At the HSE level, Ga4As3Sb (Amm2) shows a calculated direct band gap of 0.604 eV. Experiment gives GaAs0.75Sb0.25 (alloy, F-43m) a band gap of 1.08 eV (film, 300 K, photoemission). According to B3LYP, monoclinic F₈MgY₂ (C2/m) has a calculated direct band gap of 9.705 eV. At the GGA-PBEsol level, rhombohedral F₃NO₄Sn₃ (R3) (at 2.5 GPa) (remark: doubtful: two programs disagree under PBEsol) shows a calculated direct band gap of 1.435 eV. According to HSE, orthorhombic Cd₃MgTe₄ (Pmm2) (+2.4% shear strain between [001] and [010]) has a calculated direct band gap of 1.850 eV, a total energy per atom referenced to zero strain of 1.248 meV per atom and a stress in shear of 0.477 GPa. According to r²SCAN, rhombohedral Ag₂Cl₆Sn (R3̄) has a calculated direct band gap of 2.304 eV. At the HSE06+D3(BJ) level, rhombohedral Hf₃S₂SeTe₃ (R3) (remark: doubtful: the gap is so narrow that the bands may be crossed or inverted) shows a calculated direct band gap of 1.156 eV. According to GGA-PBEsol, Li2YBiTe4 (P2/m) has a calculated direct band gap of 1.398 eV. According to HSE, orthorhombic Pb₂Sb₂O₇ (lead pyroantimonate) (Imma) has a calculated direct band gap of 3.353 eV. At the PBEsol0 level, trigonal HfS₃Se₇Zr₄ (P3m1) (+1% uniaxial strain along [11-20]) shows a calculated direct band gap of 2.174 eV. According to r²SCAN50, rhombohedral Cd₈S₆SeTe (R3m) (-1% uniaxial strain along [0001]) has a calculated direct band gap of 2.866 eV, a total energy per atom referenced to zero strain of 0.590 meV per atom and a σ (uniaxial, tension positive) of -0.719 GPa. According to r²SCAN+D4, trigonal CsHNaP (P3m1) has a calculated direct band gap of 1.675 eV. At the HSE level, tetragonal InNaSe₂ (I4̄2d) (on the lattice of NaGaSe2) shows a calculated direct band gap of 2.571 eV. According to DD-RSH-CAM, orthorhombic Al₃GaP₃Sb (Pmm2) has a calculated direct band gap of 1.537 eV. According to CAM-B3LYP, trigonal Hf₄S₆Se₄Ti (P3m1) has a calculated direct band gap of 3.447 eV. According to r²SCAN, tetragonal K₂S₄SiZn (I4̄) has a calculated direct band gap of 3.871 eV. According to HSE, tetragonal MgSO₄ (anhydrous magnesium sulfate) (I4̄) has a calculated direct band gap of 7.436 eV.